Simulation summary

| formula | system | functional | remark | result |
|---|---|---|---|---|
| silicon (100) surface in the 2×1 reconstruction with one fluorine atom bonded to each dimer atom | N atom (bonded to 2 C and Hf; N-C 1.45 Å, N-Hf 2.00 Å) of intact adsorbed HfCp(NMe2)3, at a coverage of 0.85/nm² | r2SCAN ΔSCF on r2SCAN+rVV10 geometries | not checked against measurements; partly dissociated, with a bond stretched by over 18%; at best metastable, as a reacted form is lower | core-level N 1s binding-energy shift (relative to N bonded to 2 C and Hf in gaseous HfCp(NMe2)3, a mean over 3 such atoms) 1.10 eV; initial-state part of the N 1s shift (relative to N bonded to 2 C and Hf in gaseous HfCp(NMe2)3, a mean over 3 such atoms) 2.23 eV; final-state (screening) part of the N 1s shift (relative to N bonded to 2 C and Hf in gaseous HfCp(NMe2)3, a mean over 3 such atoms) -1.13 eV |
| AlN(0001), with OH on three in four of the top Al atoms and H2O on the rest | N atom (in C8H26HfN4; bonded to H, 2 C and Hf; donating an H bond to O; one of 2 alike) of reacted Hf(NMe2)4 (turned into C8H26HfN4 (with H2 from the slab, on O)), coverage 1.00 per nm² | r2SCAN ΔSCF on r2SCAN+rVV10 geometries | not checked against measurements; the slab has an unscreened polarization field; the surface is metastable, as it has a lower form; other products may be lower | core-level N 1s binding-energy shift (relative to N bonded to 2 C and Hf in gaseous Hf(NMe2)4) 2.22 eV; initial-state part of the N 1s shift (relative to N bonded to 2 C and Hf in gaseous Hf(NMe2)4) 2.79 eV; final-state (screening) part of the N 1s shift (relative to N bonded to 2 C and Hf in gaseous Hf(NMe2)4) -0.57 eV |
| hydroxylated β-Ga2O3(010), with 5.8 terminal OH and 5.8 bridging OH per nm² | N atom (in C9H17N2Zr; bonded to 2 C and Zr) of the adsorbed product of the step O-H* + ZrCp(NMe2)3 → O-Zr(C5H5)(NMe2)2* + HNMe2, coverage 0.73 per nm² | r2SCAN ΔSCF on r2SCAN+rVV10 geometries | not checked against measurements; the product may have lower forms | core-level N 1s binding-energy shift (relative to N bonded to 2 C and Zr in gaseous ZrCp(NMe2)3, a mean over 3 such atoms) -0.34 eV; initial-state part of the N 1s shift (relative to N bonded to 2 C and Zr in gaseous ZrCp(NMe2)3, a mean over 3 such atoms) 0.54 eV; final-state (screening) part of the N 1s shift (relative to N bonded to 2 C and Zr in gaseous ZrCp(NMe2)3, a mean over 3 such atoms) -0.88 eV |
| hydroxyl-covered monoclinic ZrO<sub>2</sub>(-111) with a bridging OH density of 4.5 × 10¹⁴ cm⁻² | N atom (in C6H18N3Ti; bonded to 2 C and Ti, and to Zr of the surface; one of 2 alike) of the adsorbed product of the step O-H* + Ti(NMe2)4 → O-Ti(NMe2)3* + HNMe2, at a coverage of 0.75/nm² | r2SCAN ΔSCF on r2SCAN+rVV10 geometries | not checked against measurements; the product may have lower forms | core-level N 1s binding-energy shift (relative to N bonded to 2 C and Ti in gaseous Ti(NMe2)4) -0.28 eV; initial-state part of the N 1s shift (relative to N bonded to 2 C and Ti in gaseous Ti(NMe2)4) 0.74 eV; final-state (screening) part of the N 1s shift (relative to N bonded to 2 C and Ti in gaseous Ti(NMe2)4) -1.02 eV |
| GaN | Ir<sub>Ga</sub>, charge +2, atom: N with 1 Ir at 1.93 Å and 3 Ga at 2.02 Å, 1.9 Å from the defect | r2SCAN ΔSCF | such values missed their lab check; less sure, as charge may have moved towards the hole | core-level N 1s binding-energy shift (relative to the perfect crystal) 1.72 eV; final-state (screening) part of the N 1s shift (relative to the perfect crystal) -0.46 eV |
| clean NiSi(010) surface (indexed in Pnma with b as the shortest axis) | N atom (bonded to 2 C and Sn; one of 2 alike) of intact adsorbed Sn(NMe2)4, at a coverage of 0.44/nm² | RPBE ΔSCF on r2SCAN+rVV10 geometries | not checked against measurements; the thin slab distorts; the surface is metastable, as it has a lower form; at best metastable, as a reacted form is lower | core-level N 1s binding-energy shift (relative to N bonded to 2 C and Sn in gaseous Sn(NMe2)4, after adding the adsorbate-free surface's work function) -1.58 eV |
| Si2N2O on Si(001) | N atom (bonded to 3 Si at 1.69 to 1.75 Å; 2.9 Å from the defect's centre; 3.6 Å into the amorphous Si2N2O from the interface) at an N vacancy (charge +1; 4.6 Å into the amorphous Si2N2O from the interface) in a stack | HSE06 ΔSCF | atoms' shifts narrowly missed their lab check; one small model of the interface | core-level N 1s binding-energy shift (relative to the same atom without the defect) 0.98 eV |
| dried a-SiO<sub>2</sub> with strained, exposed Si atoms and 1.4 free OH groups per nm² | N atom (bonded to 2 C and Hf) of intact adsorbed HfCp(NMe2)3, at a coverage of 0.69/nm² | HSE06 ΔSCF on r2SCAN+rVV10 geometries | not checked against measurements; one small patch, and a learned potential made the glass; the surface is metastable, as it has a lower form; partly dissociated, with a bond stretched by over 18% | core-level N 1s binding-energy shift (relative to N bonded to 2 C and Hf in gaseous HfCp(NMe2)3, a mean over 3 such atoms) 1.46 eV |
| Ge(100)-(2×1), with one H on each dimer atom | N atom (in C6H18N3Zr; bonded to 2 C and Zr; one of 3 alike) of the adsorbed product of the step Ge-H* + Zr(NMe2)4 → Ge-Zr(NMe2)3* + HNMe2, coverage 0.78 per nm² | r2SCAN ΔSCF on r2SCAN+rVV10 geometries | not checked against measurements; the product may have lower forms | core-level N 1s binding-energy shift (relative to N bonded to 2 C and Zr in gaseous Zr(NMe2)4) 0.06 eV; initial-state part of the N 1s shift (relative to N bonded to 2 C and Zr in gaseous Zr(NMe2)4) 1.43 eV; final-state (screening) part of the N 1s shift (relative to N bonded to 2 C and Zr in gaseous Zr(NMe2)4) -1.37 eV |
| bare Ru(0001) slab | N atom (bonded to 2 C and W) of intact adsorbed W(NtBu)2(NMe2)2, at a coverage of 0.63/nm² | r2SCAN ΔSCF on r2SCAN+rVV10 geometries | not checked against measurements; partly dissociated, with a bond stretched by over 18%; at best metastable, as a reacted form is lower | core-level N 1s binding-energy shift (relative to N bonded to 2 C and W in gaseous W(NtBu)2(NMe2)2, after adding the adsorbate-free surface's work function) -0.20 eV; initial-state part of the N 1s shift (relative to N bonded to 2 C and W in gaseous W(NtBu)2(NMe2)2, after adding the adsorbate-free surface's work function) 1.75 eV; final-state (screening) part of the N 1s shift (relative to N bonded to 2 C and W in gaseous W(NtBu)2(NMe2)2, after adding the adsorbate-free surface's work function) -1.95 eV |
| amorphous InGaZnO<sub>4</sub> bearing 6.9 OH groups per square nanometer | N atom (in C4H12N2Zr; bonded to 2 C and Zr) of the adsorbed product of the step O-H* + O-Zr(NMe2)3* → (O)2Zr(NMe2)2* + HNMe2 (earlier: Zr(NMe2)4 binds at O-H and loses NMe2 as HNMe2), at a coverage of 0.86/nm² | r2SCAN ΔSCF on r2SCAN+rVV10 geometries | not checked against measurements; one small patch, and a learned potential made the glass; the surface is metastable, as it has a lower form; the product may have lower forms | core-level N 1s binding-energy shift (relative to N bonded to 2 C and Zr in gaseous Zr(NMe2)4) -0.62 eV; initial-state part of the N 1s shift (relative to N bonded to 2 C and Zr in gaseous Zr(NMe2)4) 0.21 eV; final-state (screening) part of the N 1s shift (relative to N bonded to 2 C and Zr in gaseous Zr(NMe2)4) -0.83 eV |
| amorphous Al2O3 with 7.2 OH per nm² | N atom (bonded to C and Mo; accepting an H bond from O; one of 2 alike) of intact adsorbed Mo(NtBu)2(NMe2)2, coverage 0.45 per nm² | HSE06 ΔSCF on r2SCAN+rVV10 geometries | not checked against measurements; one small patch, and a learned potential made the glass; the surface is metastable, as it has a lower form; at best metastable, as a reacted form is lower; a bond of the surface opens | core-level N 1s binding-energy shift (relative to N bonded to C and Mo in gaseous Mo(NtBu)2(NMe2)2) 0.77 eV |